Calculated properties

formula, space group, case, functional, remark, result, experiment
LiFe₆Si₄, R-3m, -, DFT (PBEsol), -, atomic volume 12 Å³/atom, -
rutile TiO₂, -, "(100) slab, 9.2 Å film", DFT (PBE), -, CBM depth below vacuum 5.2 eV, "TiO2 (rutile, P42/mnm): electron affinity 3.9 eV (approximate)"
NaBiTiSnO₆, R3, -, DFT (PBEsol), -, electron band mass 0.74 m0, -
BiPO₄, Cmcm, "(100) slab, 10.5 Å film", HSE06@PBE, -, calculated minimum direct band gap 4.974 eV, -
InGaPSb, P3m1, -, DFT (r2SCAN), -, electronic density of states near the Fermi level (within about 0.2 eV) 0.128 states/eV per atom, -
zincblende GaAs, -, -, rev-vdW-DF2, -, bulk modulus B 59 GPa, bulk modulus 75.5 GPa
PdNiGe, Pmn21, "(100) surface, 3.9 Å film", DFT (r2SCAN), -, electronic density of states near the Fermi level (within about 0.2 eV) 0.891 states/eV per atom, -
Sn₃CGe₂, P3m1, -, DFT (PBEsol), -, electronic density of states near the Fermi level (within about 0.4 eV) 0.159 states/eV per atom, -
NbSnSe4, P-3m1, "neutral Se vacancy (next to 3 Sn), 24-atom cell", PBE+D3(BJ), -, electronic density of states near the Fermi level (within about 0.4 eV) 0.408 states/eV per atom, -
Pd₃PtGe₂Si₂, Pm, -, DFT (PBE), doubtful: it includes the strain energy of another functional's geometry, "E_mix (ref. Pt₂GeSi and Pd₂GeSi, both Pmn21) -3.254 meV per atom", -
ReRu₃, P6₃/mmc, "(0001) slab, 4.3 Å film", DFT (r2SCAN), -, electronic density of states near the Fermi level (within about 0.2 eV) 1.173 states/eV per atom, -
WVS2Se2, P3m1, "P substituting for S (next to 3 V), 25% P", DFT (PBEsol), -, electronic density of states near the Fermi level (within about 0.4 eV) 0.352 states/eV per atom; spin polarization near the Fermi level -8.98 %; net magnetic moment of the simulation cell (spin only) 0.751 μ_B; maximum atom-resolved spin moment 0.680 μ_B, -
SiGe2N4, P21/m, "(010) surface, 7.6 Å film", DFT (PBEsol), -, CBM depth below vacuum 4.9 eV, -
Ga₇Te₁₀, R32, "Vac_Te⁰ (site 1 of 5), 34-atom cell", hybrid DFT (HSE06), -, calculated max. energy gap near EF 1.277 eV; calculated ε(lowest unoccupied) − ε(highest occupied) 1.277 eV, -
3C-SiC, -, -, PET-OMat-S (machine-learned potential), -, highest zone-center phonon frequency of the computed cell 800.1 cm-1; alloy formation energy referenced to the Fd-3m phases of silicon and carbon -267.2 meV per atom, -
α-SrSi₂, -, "Bᵢ⁰, 24-atom cell, Sr-rich", DFT (r2SCAN), -, formation enthalpy 2.1 eV, -